Simulation summary

| crystal | space group | functional | remark | magnetic moment [μB/atom] |
|---|---|---|---|---|
| rhombohedral Sc$_{3}$Mo$_{8}$N$_{16}$ | R$\bar{3}$m, rhombohedral | r²SCAN | - | 0.0 |
| monoclinic LaLuSi$_{2}$B$_{2}$O$_{10}$ | Pc, monoclinic | HSE | - | 0.0 |
| cubic Cs$_{2}$HfTa$_{3}$O$_{9}$F$_{3}$ | P2$_{1}$3, cubic | r²SCAN | - | 0.0 |
| CsLaTi2O6 | P4/mmm | r²SCAN | - | 0.0 |
| La3Co4Si2B2Br | Amm2 | r²SCAN | the magnetic order is undecided | 0.0 |
| monoclinic Ge$_{2}$SeS$_{3}$ | P2/c, monoclinic | r²SCAN+rVV10 | - | 0.0 |
| Zn2Sn2As3N | C2 | HSE | - | 0.0 |
| Zn2FeInO5 | P63/mmc | HSE | - | 0.0 |